Crystal; System; Functional; Shortest Ta-Ta bond length in the cluster [Å]; Nearest-neighbor distance to a surface Se atom [Å]; Cluster net charge from Bader analysis [e]; net spin magnetisation of the cluster by Hirshfeld partitioning [Bohr magnetons]; Energy to detach the cluster from the support with its shape held frozen (positive if bound) [eV]
Ta3 cluster adsorbed on monolayer MoSe2; most stable isomer lying flat on the surface; r²SCAN+rVV10; 2.58; 2.46; 2.01; 0.3; 4.84